Computed values

1. TaN [P-6m2, hexagonal], vacancy-mediated migration of Mn, on N's site, paired with a vacancy of N: r²SCAN Bader charge on Mn at the saddle point -0.92 e, magnetic moment of Mn at the transition state 0.18 Bohr magnetons, transition-state relaxation volume 12.6 Å^3, shortest Mn-N interatomic distance at the saddle point 2.13 Å, shortest Mn-Ta interatomic distance at the saddle point 2.22 Å
2. TiB2 [P6/mmm, hexagonal], vacancy-mediated migration of Mn, on Ti's site, paired with a vacancy of Ti: r²SCAN Bader charge on Mn at the saddle point 0.80 e, magnetic moment of Mn at the transition state 2.83 Bohr magnetons, transition-state relaxation volume 3.1 Å^3, shortest Mn-B interatomic distance at the saddle point 2.26 Å, shortest Mn-Ti interatomic distance at the saddle point 2.54 Å
3. Cu [Fm-3m, cubic], (111) cleavage through a layer of substitutional Mn on Cu sites, 9.04 Mn per nm² or 1 per 2 primitive cells of the plane, neutral cell, cut between atomic planes 2.06 Å apart, with Mn on the relaxed surface after cleaving: r²SCAN q_Bader(Mn) 0.46 e, nearest-neighbor Mn-Mn distance 2.527 Å, z(Mn) − z(topmost host atom) 0.21 Å, Mn site moment, m(Mn) 3.81 Bohr magnetons
4. V2N [P-31m, trigonal], vacancy-mediated migration of Mn, on V's site, paired with a vacancy of V: r²SCAN net atomic charge of Mn from Bader analysis, lowest-energy state 0.60 e, local magnetic moment on Mn in the most stable configuration 2.77 Bohr magnetons, ΔV_rel (ground state) -2.8 Å^3, nearest manganese-nitrogen separation in the lowest-energy state 1.94 Å